DFT results

Within HSE06 hybrid DFT, Zr on Hf's site in HfO2 (space group Pca21) (charge -1, spin 1/2, about C1 symmetry, nucleus: Hf with 7 O at 2.05 to 2.23 Å, 3.39 Å from the atom with the most spin) (remark: the electron may be partly the host's own) is found to have a spin-up minus spin-down electron count in the atom's Voronoi cell of 0.029 electrons and a d-orbital spin population in the atom's PAW sphere of 0.024 electrons. Within r2SCAN on HSE06 geometries, Mg on Si's site in 3C-SiC (space group F-43m) (3C polytype, charge 0, spin 1, about C3v symmetry, nucleus: Si with 4 C at 1.84 to 1.89 Å, 1.84 Å from the atom with the most spin, mean of 3 alike) is found to have a spin-up minus spin-down electron count in the atom's Voronoi cell of -0.002 electrons.